Calculations on a surface Ga atom (bonded to 5 O; 4.4 Å below the adsorbate-free surface's top heavy atom) beside reacted GaCl3 (split into Cl2Ga (on O) and Cl (on Zn)) on amorphous InGaZnO4 with 6.9 OH groups/nm² (coverage 0.86 per nm²) with r²SCAN ΔSCF on r²SCAN+rVV10 geometries (remark: its lab check passed, but had no case like this; one small patch, and a learned potential made the glass; the surface is metastable, as it has a lower form; its calibration, in a metal, may not carry over; other products may be lower) yield a core-level Ga 2p3/2 binding energy (from the vacuum level of the adsorbate-free surface, calibrated to one measured line) of 1121.90 eV.

Calculations on the etch step *Hf + *NH2 + HCl(g) → *Hf-Cl + NH3(g) (HCl turning NH2 into NH3) on aminated monoclinic HfO2(001) with bridging NH2 and OH densities of 3.8 and 3.8 nm⁻² (1.06 nm² cell) with ωB97M-V//r²SCAN+rVV10 (remark: not checked against measurements; a better way to the gas may need less; the surface is metastable, as it has a lower form) yield a desorption energy of the gaseous product of 1.27 eV.

With rev-vdW-DF2, we obtain for Ru(cymene)(chd) adsorbed on Ru(0001) precovered with 0.6 cymene per nm² (1.59 nm² cell, chd: 1,3-cyclohexadiene, cymene: p-cymene) (remark: this method missed its lab check on clean surfaces) an adsorption energy (negative if bound) of -1.49 eV and a change in adsorption energy from the clean surface (positive if weaker) of 0.34 eV.

Calculations on thermal ALD of Mo on Mo(110) from MoHCp(CO)3, then chd (doses: 10 Pa for 2 s then 100 Pa for 10 s, with 5 s purges, chd: 1,3-cyclohexadiene) with a mean-field microkinetic model on rev-vdW-DF2 (worse than guessing on published processes) (remark: this model missed its lab check; the model has no sink for the precursor's carbon, so any that stays limits growth; no growth of Mo, with solid C favoured; that may be false, as this functional puts deposition too far uphill) yield a net Mo growth per cycle (100 °C) of 0.00 atoms/nm², a net Mo growth per cycle (300 °C) of 0.00 atoms/nm² and a net Mo growth per cycle (400 °C) of 0.00 atoms/nm².

Calculations on Sb on Si's site in alpha-quartz SiO2 (P3221) (charge 0, spin 1/2, about C1 symmetry, nucleus: Si with 4 O at 1.60 to 1.63 Å, 3.08 Å from the atom with the most spin) with r²SCAN on HSE06 geometries (remark: the isotropic part lacks core polarization) yield an isotropic ²⁹Si hyperfine coupling a of 10.1 MHz and an axial ²⁹Si hyperfine coupling b (A∥ = a + 2b) of -0.59 MHz.

Calculations on the gas-phase dissociation Mg(OMe) → Mg + OCH3 with PBE0-D3(BJ)//ωB97X-D3(BJ) (remark: not checked against measurements) yield a bond dissociation energy at 0 K of 2.38 eV.

Calculations on cleavage through a sheet of As on Si sites in the (100) plane of Si (Fd-3m) (1.69 As per nm² or 1 per 4 primitive cells of the plane, neutral cell, cut between atomic planes 1.36 Å apart, with As in the crystal before cleaving) with r²SCAN (remark: on a k-mesh that may miss the band edges) yield a calculated band gap (with any defect levels) of 0.00 eV.